Computed values

With r2SCAN+rVV10 on r2SCAN geometries, we obtain for cleavage fracture on a (100) plane decorated with Bi_Si substitutional defects in elemental silicon in Fd-3m, cubic (Bi coverage 1.69 atoms nm⁻² or 1 per 4 primitive 1×1 cells, no net cell charge, cleavage through a 1.36 Å interlayer gap) (remark: not checked against measurements) a segregation energy per Bi atom from the bulk to the relaxed fracture surface (negative for an embrittler) of -2.51 eV, a relative change in relaxed work of separation with respect to the pure crystal of -21.2 % and an ideal work of separation to form two relaxed surfaces of 2.52 J/m².